{"formula": "beta-N4Si3", "case": "Bi_Si, net magnetization 1 μB (q = -2), 0 μB (q = -3)", "xc": "HSE06", "remark": "it has rearranged away from the named sites; one vibration describes it poorly; such barriers missed their lab check, and real ones can be far lower", "height of the crossing point above the initial-state minimum in the configuration coordinate diagram, electron capture at q = -2 [eV]": 0.05, "nonradiative electron capture barrier in the Marcus approximation, charge state -2 before capture [eV]": 0.06}
{"formula": "Cu", "sg": "Fm-3m", "case": "free-standing 0.88 nm thick (110) film, 7 atomic layers, 300 K, current along [1-10]", "xc": "r2SCAN", "remark": "not checked against measurements", "ballistic Landauer conductance per unit width at μ − E_F = -0.2 eV [G₀/nm]": 13.5, "ballistic Landauer conductance per unit width at μ − E_F = -0.1 eV [G₀/nm]": 13.0, "ballistic Landauer conductance per unit width at μ − E_F = +0.1 eV [G₀/nm]": 13.8, "ballistic Landauer conductance per unit width at μ − E_F = +0.2 eV [G₀/nm]": 13.9}
{"formula": "2×1-reconstructed (100) face of germanium with one hydrogen atom chemisorbed on every dimer atom", "case": "band of the antisymmetric C-H stretch of CH3 bonded to N (2 modes per cell) at the reacting site after the step Ge-H* + SiMe3(NMe2) → Ge-NMe2* + SiHMe3, 1.3 nm² supercell", "xc": "r2SCAN+rVV10", "remark": "the product may have lower forms", "intensity-weighted mean harmonic frequency [1/cm]": 3065, "Morse estimate of the anharmonic vibrational wave number [1/cm]": 2934, "harmonic wavenumber after deuteration (H → D) [1/cm]": 2270}
{"formula": "wurtzite AlN with silicon substituted on 6.25% of cation sites and a compensating cation-vacancy concentration of 2.08% of cation sites", "case": "fully relaxed, single Al44Si3N48 SQS, single domain", "xc": "LDA", "remark": "not checked against measurements", "stress-form piezoelectric constant (e33) [C/m2]": 1.66, "stress-form piezoelectric constant (e31) [C/m2]": -0.65, "stress-form piezoelectric constant (e15) [C/m2]": -0.37, "e31,f piezoelectric coefficient of a substrate-clamped film [C/m2]": -1.15}
{"formula": "orthorhombic NbRh", "sg": "Pmma", "case": "r2SCAN-relaxed structure, b < c < a", "xc": "PBEsol + Boltzmann transport with a constant relaxation time", "remark": "the same calculation in r2SCAN missed its lab check on Hall coefficients for a constant mean free path", "ordinary Hall effect (OHE) coefficient in a weak a-axis magnetic field at 295 K (negative for electrons) [×10⁻¹⁰ m³/C]": 0.946, "ordinary low-field Hall coefficient R_H for B ∥ b at 295 K (negative for electrons) [×10⁻¹⁰ m³/C]": 2.02, "ordinary Hall coefficient R_0 in the low-field limit (T = 295 K, H ∥ c, negative for electrons) [×10⁻¹⁰ m³/C]": 1.32, "direction-averaged ordinary low-field Hall coefficient R_H at 295 K (negative for electrons) [×10⁻¹⁰ m³/C]": 1.43}
{"formula": "Cl_i defect in amorphous In-Zn oxide, cation ratio In:Zn = 1:2", "case": "at a site where it rests at charge -1 as a chloride ion, with Cl bonded to Zn at 2.25 Å, Zn at 2.53 Å, In at 2.59 Å, Fermi level at the conduction band minimum, against ½Cl2", "xc": "HSE06 (relaxed in HSE06)", "remark": "a learned potential made the glass; not checked against measurements; one site in one model", "defect formation energy, q = -1 [eV]": -0.25}
{"formula": "clean, distorted cubic TaN(100) surface", "case": "surface Ta atom (bonded to H and 5 N; 0.5 Å below the adsorbate-free surface's top heavy atom) beside reacted H2S (split into SH (on Ta) and H (on Ta)), 0.65 nm⁻² coverage", "xc": "RPBE ΔSCF on r2SCAN+rVV10 geometries", "remark": "its lab check passed, but had no case like this; the thin slab distorts; the surface is metastable, as it has a lower form; the slab is probably too thin, so it may be 0.4 eV off; its calibration, in a metal, may not carry over; other products may be lower", "E_B(Ta 4f7/2) (E_F = 0, calibrated to one experimental line) [eV]": 23.68}
{"formula": "tetragonal Ga3Nb5", "sg": "I4/mcm", "case": "relaxed using the r2SCAN functional", "xc": "HSE06 + Boltzmann transport with a constant mean free path", "remark": "not checked against measurements", "orbital MR (B ⊥ I, Bλ = 100 T nm, three-axis average) [%]": 3.5, "orbital MR (B ⊥ I, Bλ = 1000 T nm, three-axis average) [%]": 69, "longitudinal Lorentz-force magnetoresistance Δρ/ρ_0 (three-axis mean, B × mean free path = 100 T nm) [%]": 2.0, "longitudinal Lorentz-force magnetoresistance Δρ/ρ_0 (three-axis mean, B × mean free path = 1000 T nm) [%]": 24}
{"formula": "amorphous Al2O3 film surface with an areal OH density of 7.2/nm²", "case": "full inhibitor layer of bis(dimethylamino)dimethylsilane (bound by SiMe2(NMe2)2 + H* → SiC4H12N* + C2H7N), A = 1.11 nm², θ = 1.8 molecules nm⁻²", "xc": "r2SCAN+rVV10", "remark": "one patch of a glass that a learned potential made; the full layer is bonded otherwise than a lone molecule; the slab has a lower form", "highest occupied level of the slab relative to vacuum [eV]": -5.26, "slab CBM vs. vacuum [eV]": -1.92}
{"formula": "adsorbed MoF2 + adsorbed H → adsorbed MoF + adsorbed HF on Si-terminated tetragonal MoSi2(112)", "xc": "RPBE//rev-vdW-DF2", "remark": "this method puts whole depositions too far uphill; the surface itself rearranges", "energy change of the surface reaction, each species adsorbed on its own [eV]": -0.50}
{"formula": "orthorhombic N2OSi2", "sg": "Cmc21", "case": "Li_Si, chemical potentials referenced to the elemental phases", "xc": "HSE06", "remark": "not checked against measurements", "E_f(q = -3, E_F = E_VBM) [eV]": 15.69}
{"formula": "amorphous SiO2 film surface with an areal OH density of 4.1/nm²", "case": "reaction O-H* + TiBr4 → O-TiBr3* + HBr, 1.45 nm² supercell, gas pressure 10 Pa", "xc": "transition-state theory on optB88-vdW//r2SCAN+rVV10", "remark": "not checked against measurements; one patch of a glass that a learned potential made; the slab has a lower form", "E_A (Arrhenius) for volatile product desorption at 250 °C [eV]": 0.26, "decadic logarithm of the rate constant for release of the gaseous product from the surface in s⁻¹ at 250 °C": 12.7}
{"formula": "orthorhombic LuSi", "sg": "Cmcm", "case": "0.2 atomic percent excess lutetium", "xc": "r2SCAN + dilute-defect thermodynamics", "remark": "this method missed its lab check on diffusion in compounds; a lower path may exist", "E_a = E_f + E_m for diffusion along [001] mediated by Si antisite-vacancy pairs at 300 °C, effective value [eV]": 11.61}
{"formula": "otherwise clean GaN(11-20)", "case": "reaction CH3* → CH2* + H* (decomposition of an adsorbed fragment; the group's H moves to a surface N atom that is three or more bonds from its site, and its C atom bonds to a surface Ga atom that is two bonds from its site) at two bonded surface atoms (Ga-CH3 and N-H), 1.14 nm² cell", "xc": "r2SCAN+rVV10", "remark": "not checked against measurements", "net energy change on reaction, ΔE [eV]": 1.58, "reaction energy for forming the product at the most favorable site found [eV]": 0.45}
{"formula": "monoclinic HfO2", "case": "Au_Hf, lowest-energy structure taken separately for each charge", "xc": "HSE06", "remark": "not checked against measurements", "lowest principal elastic dipole moment at charge -1 and E_F = E_v (positive sign: defect expands the lattice) [eV]": 1.6, "intermediate principal value of the elastic dipole tensor (positive = expansive) for charge state -1, Fermi level at the VBM [eV]": 7.2, "highest elastic dipole principal value for the defect with charge -1, Fermi level at the top of the valence band (expansion positive) [eV]": 12.9}
{"formula": "Sn-doped 3C-SiC (F-43m, 4.5×10²⁰ cm⁻³, 0.926% of Si sites substituted)", "case": "periodic charge-neutral doping, pristine r2SCAN lattice constants, SOC not included", "xc": "TASK on r2SCAN geometries", "remark": "the same calculation in HSE06 missed its lab check", "computed dopant-induced band-gap change ΔE_g between host-derived band edges [eV]": 0.000}
{"formula": "Al in place of one Ni atom 0.2 Å below the Al/Ni-terminated NiAl(110) surface", "xc": "rev-vdW-DF2", "remark": "this method missed its lab check on pure metals", "Al-on-Ni substitutional formation energy E_form with chemical potentials from the elemental solids (Ni ferromagnetic) [eV]": 0.45, "E_seg (vs. equivalent site 4.2 Å deep, negative when this site is preferred) [eV]": -1.28}
{"formula": "CH3CH(CH3)CH3* → CH3CH(CH2)CH3* + H* on the Al-terminated RuAl(100) surface", "xc": "optB88-vdW//rev-vdW-DF2", "remark": "not checked against measurements", "energy change of the surface reaction, each species adsorbed on its own [eV]": 0.03}
{"formula": "Si substituting for Ti at the coincidence interface of C54 TiSi2(001) with two sheets of graphene", "case": "one antisite atom per 0.59 nm², matched at 1:4 surface cells, rotated by 0.1°, graphene strained by -2.8% and -3.4%, with a the shortest axis and c the longest", "xc": "r2SCAN+rVV10", "remark": "not checked against measurements; an idealized interface, with no sites tried inside the graphene", "surface segregation energy E_seg^surf relative to the antisite in bulk TiSi2, antisite on the TiSi2 fracture surface (negative if bound) [eV]": -3.32}
{"formula": "the reaction Rh(EtCp)(cod)* → Rh(cyclo[CH2CH2CHCHCH2CHCHCH])(EtCp)* + H* on Rh(111)", "case": "cod: 1,5-cyclooctadiene", "xc": "harmonic transition-state theory on rev-vdW-DF2", "remark": "this method missed its lab check on barriers", "log10 of the rate constant of the forward reaction in s⁻¹ at 200 °C": 7.1, "log10 of the rate constant of the forward reaction in s⁻¹ at 300 °C": 8.1, "log10 of the rate constant of the forward reaction in s⁻¹ at 400 °C": 8.8, "log10 of the site-normalized backward rate constant in s⁻¹ at unit coverages, 300 °C": -7.9, "log10 of the reactive sticking probability at 300 °C": 0.0}
{"formula": "argutite (GeO2)", "case": "Si_i", "xc": "r2SCAN with HSE06 band edges", "remark": "a lower state may be missing; an unsure finite-size correction", "ZPL position for hole capture by a center of charge +2 [eV]": 2.33, "lattice relaxation energy for hole capture by the +2 charge state [eV]": 1.46, "average phonon energy ⟨ħω⟩ for hole trapping at a defect of charge +2 [meV]": 80, "lower-bound Huang-Rhys factor for capture of a hole by the defect with charge +2": 18.3, "classical activation energy for non-radiative capture of a hole by the defect with charge +2 [eV]": 0.13, "emission FWHM at room temperature for hole capture in charge state +2 [eV]": 0.84}
{"formula": "gas-phase dissociation CMe2⁻ → CMe⁻ + CH3", "xc": "ωB97M-V//ωB97X-D3(BJ)", "remark": "not checked against measurements", "ΔE_diss(0 K) [eV]": 3.31}
{"formula": "C3H3N2⁻ in aqueous solution", "case": "singlet; ligand, in any protonation state: pyrazole", "xc": "B3LYP-D4/C-PCM with 12 explicit outer waters", "⟨n_HB⟩ donated to outer-shell waters": 0.0, "average number of hydrogen bonds accepted from outer-sphere water molecules": 4}
{"formula": "bare (110)-oriented tungsten surface", "case": "C atom (in C8H10O2Ru; bonded to 2 H, C and Ru; one of 2 alike) of reacted tricarbonyl(2,3-dimethylbutadiene)ruthenium (split into C8H10O2Ru (on W) and CO (on W)), 0.88 nm⁻² coverage", "xc": "RPBE ΔSCF on r2SCAN+rVV10 geometries", "remark": "its lab check passed, but had no case like this; other products may be lower; a charge-transfer final state, so the main line may lie higher", "E_B(C 1s) (E_F = 0, calibrated to one experimental line) [eV]": 283.77}